Relaxed structures from a DFT study of these cases:
- bulk wurtzite Al0.67Sc0.33N; ordered alloy with zigzag chains of the rarer cation, stress-free
- bulk rock-salt TiN; stress-free
- a shorted capacitor of wurtzite Al0.67Sc0.33N (0001) between Ti-ended TiN(111) electrodes; 8 cation planes thick, ordered alloy with zigzag chains of the rarer cation, rock-salt TiN strained to fit the film, single domain

They can include metastable forms, forms that only their symmetry keeps from distorting, and reference structures, such as a clean host or a free molecule. Many lattices were held, and may come from another functional. Learned potentials proposed many of the starting structures, and made any amorphous part.

A periodic stack of film and electrode (20 Al, 36 N, 8 Sc and 12 Ti atoms), relaxed in r2SCAN+rVV10 with its third lattice vector free:
76
Lattice="5.6364 0 0 -2.8182 4.9051 0 1.5795 -0.8226 30.0619" pbc="T T T"
N 2.962 1.837 1.744
N 0.146 3.061 1.75
N 5.495 -0.006 2.077
Sc 1.982 -0.003 2.249
Al 4.708 1.687 2.443
Al 1.891 3.208 2.446
N 4.624 1.797 4.297
N 1.806 3.099 4.299
N 2.071 -0.004 4.412
Sc 5.613 -0.004 4.773
Al 2.851 1.663 4.912
Al 0.032 3.233 4.911
N 2.919 1.766 6.783
N 0.101 3.128 6.782
N 5.517 -0.006 6.927
Sc 1.953 -0.006 7.34
Al 4.706 1.667 7.384
Al 1.888 3.227 7.384
N 4.633 1.766 9.261
N 1.815 3.125 9.262
N 2.035 -0.007 9.477
Sc 5.583 -0.006 9.844
Al 2.854 1.68 9.883
Al 0.035 3.209 9.884
N 2.937 1.782 11.754
N 0.116 3.106 11.755
N 5.51 -0.008 11.988
Sc 1.986 -0.008 12.291
Al 4.702 1.686 12.4
Al 1.883 3.202 12.393
N 4.622 1.793 14.275
N 1.803 3.093 14.263
N 2.073 -0.008 14.416
Sc 5.608 -0.015 14.729
Al 2.846 1.663 14.897
Al 0.036 3.229 14.897
N 5.492 -0.017 16.817
N 2.905 1.769 16.789
N 0.098 3.121 16.787
Al 4.711 1.63 17.318
Sc 1.902 -0.01 17.417
Al 1.891 3.255 17.384
Al 1.895 1.613 20.042
Al 0.499 4.086 20.04
Al 3.331 4.065 20.042
Al 4.725 1.623 20.063
N 4.736 -0.012 21.125
N 0.497 2.446 21.126
N 3.314 2.434 21.132
N 1.909 -0.012 21.193
Ti 0.5 0.806 22.527
Ti 3.319 0.797 22.527
Ti -0.91 3.26 22.53
Ti 1.904 3.263 22.51
N 1.912 1.622 23.766
N 4.726 1.623 23.775
N 0.5 4.075 23.763
N 3.317 4.073 23.773
Ti 1.92 -0.011 25.032
Ti 4.728 -0.017 25.03
Ti 0.508 2.449 25.029
Ti 3.316 2.439 25.03
N 3.335 0.802 26.309
N 6.128 0.807 26.271
N 1.903 3.247 26.295
N -0.913 3.285 26.281
Ti 1.892 1.593 27.514
Ti 4.744 1.688 27.506
Ti 0.511 4.066 27.549
Ti 3.299 4.08 27.493
N 6.13 0.949 29.143
N 3.299 2.274 29.102
N 0.733 4.072 29.774
Al 4.377 0.823 29.962
Al 1.546 2.406 29.971
Sc 4.309 4.067 29.989

A periodic stack of film and electrode (20 Al, 36 N, 8 Sc and 12 Ti atoms), relaxed in r2SCAN+rVV10 with its third lattice vector free:
76
Lattice="5.6364 0 0 -2.8182 4.9051 0 0.6327 -0.5259 29.8643" pbc="T T T"
Sc 2.838 4.708 0.02
N 3.019 1.895 1.674
N 0.164 3.087 1.741
N 5.524 -0.001 2.194
Sc 2.029 0.014 2.383
Al -0.897 1.705 2.456
Al 1.911 3.208 2.474
N 4.599 1.817 4.315
N 1.784 3.069 4.321
N 2.063 -0.003 4.546
Sc 5.584 -0.004 4.794
Al 2.847 1.675 4.987
Al 0.023 3.217 4.979
N 2.919 1.782 6.846
N 0.1 3.112 6.841
N 5.49 -0.005 6.959
Sc 1.936 -0.006 7.348
Al 4.699 1.663 7.449
Al 1.88 3.232 7.448
N 4.629 1.767 9.323
N 1.81 3.13 9.322
N 2.029 -0.004 9.494
Sc 5.588 -0.004 9.892
Al 2.844 1.674 9.93
Al 0.026 3.223 9.931
N 2.923 1.775 11.805
N 0.104 3.123 11.805
N 5.513 -0.004 12.032
Sc 1.975 -0.004 12.374
Al 4.697 1.689 12.437
Al 1.878 3.209 12.437
N 4.615 1.796 14.305
N 1.795 3.102 14.306
N 2.056 -0.004 14.515
Sc 5.579 -0.003 14.807
Al 2.849 1.683 14.944
Al 0.031 3.214 14.949
N 2.922 1.805 16.823
N 0.104 3.097 16.832
N 5.446 0.002 16.896
Sc 1.914 0.002 17.377
Al 4.699 1.649 17.423
Al 1.887 3.254 17.425
Ti 4.802 -0.003 19.902
Ti 0.528 2.495 19.944
Ti 3.316 2.442 19.964
Ti 1.942 0.012 20.162
N 0.515 0.843 21.215
N 3.371 0.83 21.218
N -0.89 3.263 21.22
N 1.934 3.285 21.206
Ti 4.754 1.647 22.455
Ti 1.934 1.656 22.482
Ti 0.534 4.093 22.474
Ti 3.334 4.097 22.479
N 1.935 0.013 23.739
N 4.755 0.013 23.745
N 0.525 2.467 23.748
N 3.347 2.469 23.745
Ti 0.528 0.828 24.998
Ti 3.348 0.832 24.989
Ti -0.884 3.289 25.001
Ti 1.942 3.291 25.007
N 1.955 1.644 26.347
N 4.741 1.633 26.328
N 0.535 4.126 26.339
N 3.341 4.115 26.358
Al 0.524 2.466 27.384
Al 1.931 0.012 27.468
Al 4.764 0.031 27.523
Al 3.344 2.471 27.51
N -0.866 3.236 28.556
N 0.54 0.936 28.687
N 1.928 3.301 28.655
Al 3.189 0.734 29.822
Al 0.521 2.699 29.763
